Computed values

Crystal & Space group & System & Method & Remark & Result \\
\hline
MgMnP$_2$O$_7$ & P2$_1$/c, #14 & - & r2SCAN+U shifted to the HSE06 gap & - & refractive index at 589 nm (at 12° from c) 1.64; refractive index at 589 nm (at 11° from a) 1.65; refractive index at 589 nm (along b) 1.66 \\
La$_5$Sb$_4$As & I4/mmm, #139 & 121Sb Mössbauer spectrum & r2SCAN+rVV10 & - & mean isomer shift against InSb 1.03 mm/s \\
Ti$_{10}$Si$_3$Sb$_3$ & P$\bar{6}$2m, #189 & - & r²SCAN & - & shear modulus 50.8 GPa; Young's modulus 135 GPa; Poisson ratio 0.33; density 5.66 g/cm³; hydrostatic bulk modulus 129 GPa; universal anisotropy index 0.79 \\
LuPb$_2$ & I4/mmm, #139 & - & r²SCAN & elastically unstable & density 11.7 g/cm³ \\